DFT (PBEsol) predicts that an isolated sheet of ZrSSe has a calculated Eg of 0.56 eV.